Simulation summary

crystal  space group  case  functional  remark  surface formation energy [J/m^2]
rhombohedral AuInSeTe  No. 160  (11-20) facet, 4.5 Å film  rev-vdW-DF2  doubtful: it includes the strain energy of another functional's geometry  0.19
hexagonal CaGa2P2  No. 194  (11-20) facet, 3.9 Å film  PBE+D3  doubtful: it includes the strain energy of another functional's geometry  0.84
trigonal InGaSb2  No. 156  (11-20) facet, 4.5 Å film  r²SCAN+rVV10  doubtful: it includes the strain energy of another functional's geometry  0.46
rhombohedral GeSb2Se4  No. 166  (11-20) facet, 5.7 Å film  PBEsol  doubtful: the cell's symmetry or starting geometry may have kept it from a lower structure  0.26